Computed values

Mg3Y4Ag (space group P4/mmm); PBEsol; density of states within about 0.4 eV of the Fermi energy: 1.002 states/eV per atom
Ba2Pt8As (space group Cm), Ba-site La, 1/6 substitution; HSE06; density of states within about 0.4 eV of the Fermi energy: 0.354 states/eV per atom
Ca3Rh8In (space group R3m); HSE06; density of states within about 0.4 eV of the Fermi energy: 0.600 states/eV per atom
MoPAs (space group C2/m); r2SCAN; density of states within about 0.4 eV of the Fermi energy: 0.282 states/eV per atom
Nb2CuAl3 (space group P6_3/mmc), Cu-site Pd, 25% Pd-doped; OFR2; density of states within about 0.4 eV of the Fermi energy: 0.370 states/eV per atom
Ta4GaC3 (space group P6_3/mmc); r2SCAN+SOC; density of states within about 0.4 eV of the Fermi energy: 0.289 states/eV per atom
L12 Pt3Al, Pt-site Si, 4.17% Si-doped; LAK; density of states within about 0.4 eV of the Fermi energy: 0.385 states/eV per atom
Hf6PtIn2 (space group P-62m), neutral vacancy on the Hf sublattice (14-fold site), 27 atoms per supercell; HSE06; density of states within about 0.4 eV of the Fermi energy: 0.643 states/eV per atom
CdI2-type ZrTe2, Zr-site Lu, 1/9 substitution; rev-vdW-DF2; density of states within about 0.4 eV of the Fermi energy: 0.296 states/eV per atom
FeSn2 (space group I4/mcm); vdW-DF2 (remark: not the ground state); density of states within about 0.4 eV of the Fermi energy: 0.574 states/eV per atom; spin polarization near the Fermi level: -23.69 %; largest local magnetic moment (spin contribution): 1.698 Bohr magnetons [experiment: ordered moment = 1.6 μB (tetragonal, for Fe, neutron diffraction)]
K3ScTa2O9 (space group P-3m1), Ta-site W, 16.7% W-doped; LDA; density of states within about 0.4 eV of the Fermi energy: 0.483 states/eV per atom
YRh4Ga6 (space group P-6m2), Au substituting for Rh (10-fold site), 1 in 12; r2SCAN; density of states within about 0.4 eV of the Fermi energy: 0.391 states/eV per atom
TiZnGa (space group P-6m2); r2SCAN; density of states within about 0.4 eV of the Fermi energy: 0.426 states/eV per atom
hexagonal TiB2, Ti-site Rh, 1/8 substitution; HSE06; density of states within about 0.4 eV of the Fermi energy: 0.167 states/eV per atom
ScTiPd6 (space group P4/mmm), Ag substituting for Pd (next to 8 Pd and 4 Ti), 1 in 24; PBEsol (remark: doubtful); density of states within about 0.4 eV of the Fermi energy: 0.469 states/eV per atom
Mg5Au3 (space group I4/mcm), Zn substituting for Au (next to 10 Mg), 16.7% Zn; PBEsol (remark: doubtful); density of states within about 0.4 eV of the Fermi energy: 0.248 states/eV per atom
ScTiIrNi (space group F-43m), neutral vacancy on the Sc sublattice, 32 atoms per supercell; PBEsol; density of states within about 0.4 eV of the Fermi energy: 0.829 states/eV per atom
La2Nb2O5S2 (space group I4/mmm); LDA; density of states within about 0.4 eV of the Fermi energy: 0.363 states/eV per atom
L12 Ni3Fe (space group Pm-3m), Si substituting for Ni, 1 in 24; r2SCAN+rVV10; density of states within about 0.4 eV of the Fermi energy: 0.662 states/eV per atom; spin polarization near the Fermi level: -56.67 %; total spin magnetic moment of the cell: 40.92 Bohr magnetons; largest local magnetic moment (spin contribution): 3.202 Bohr magnetons
omega-Ta (space group P6/mmm); r2SCAN; density of states within about 0.4 eV of the Fermi energy: 0.944 states/eV per atom
Sc3ZnO (space group Pm-3m); MS0; density of states within about 0.4 eV of the Fermi energy: 0.449 states/eV per atom
magnetite (Fe3O4) (space group Fd-3m), Fe-site Pb (4-fold site), 16.7% Pb-doped; LDA; density of states within about 0.4 eV of the Fermi energy: 0.658 states/eV per atom; spin polarization near the Fermi level: -59.63 %; total spin magnetic moment of the cell: 22.32 Bohr magnetons; largest local magnetic moment (spin contribution): 4.013 Bohr magnetons
Ca3YAl8 (space group P3m1), neutral Ca vacancy (next to 12 Al, 3 Ca and 1 Y), 36-atom cell; HISS; density of states within about 0.4 eV of the Fermi energy: 0.406 states/eV per atom
SrSi2 (space group R-3m), Sr-site Eu, 1/8 substitution; PBEsol; density of states within about 0.4 eV of the Fermi energy: 0.462 states/eV per atom; spin polarization near the Fermi level: 53.41 %; total spin magnetic moment of the cell: 6.952 Bohr magnetons; largest local magnetic moment (spin contribution): 6.753 Bohr magnetons
ZrCu6Ga6 (space group C2/m), neutral vacancy on the Ga sublattice (site 1 of 3), 26 atoms per supercell; PBEsol; density of states within about 0.4 eV of the Fermi energy: 0.354 states/eV per atom
Y4SbBi3 (space group P2/c); MS0 (remark: doubtful); density of states within about 0.4 eV of the Fermi energy: 0.134 states/eV per atom
YMgZn11 (space group C2/m), middle dopant–dopant configuration; PBEsol; density of states within about 0.4 eV of the Fermi energy: 0.240 states/eV per atom; pair binding energy (negative = bound): -0.040 eV
Hf2Ti4NbN7 (space group I4mm); PBEsol; density of states within about 0.4 eV of the Fermi energy: 0.409 states/eV per atom
HfV8W3 (space group P3m1), neutral vacancy on the W sublattice (next to 3 Hf, 12 V and 1 W), 36 atoms per supercell; r2SCAN+rVV10; density of states within about 0.4 eV of the Fermi energy: 0.904 states/eV per atom
Sc2WRh9 (space group P4/mmm), W-site Nb, 1/4 substitution; r2SCAN+SOC; density of states within about 0.4 eV of the Fermi energy: 0.829 states/eV per atom
1T-PdSe2 (space group P-3m1); rMS-RPBEl; density of states within about 0.4 eV of the Fermi energy: 0.372 states/eV per atom
RhCo6Ni2Al3 (space group Fmmm), neutral vacancy on the Al sublattice (next to 8 Co, 3 Ni and 1 Rh), 36 atoms per supercell; r2SCAN; density of states within about 0.4 eV of the Fermi energy: 0.729 states/eV per atom; spin polarization near the Fermi level: -55.83 %; total spin magnetic moment of the cell: 35.61 Bohr magnetons; largest local magnetic moment (spin contribution): 1.989 Bohr magnetons